CoMnNi2Pd2Pt2 in Pmmm, no. 47, 1 + 1 superlattice / r2SCAN meta-GGA (remark: doubtful: it includes the strain energy of another functional's geometry) / formation enthalpy: -0.22 eV/atom
ZnGeAsP in P-4, 2 + 2 superlattice / DFT (PBEsol) / computed E_gap: 0.76 eV
Hf5Nb in Cm, no. 8 / PET-OMAD-S (machine-learned potential) / formation enthalpy: 0.07 eV/atom
AlIn2GaN4 in Pm, 2 + 2 superlattice / DFT (PBE) / volume per atom: 13.5 Å^3/atom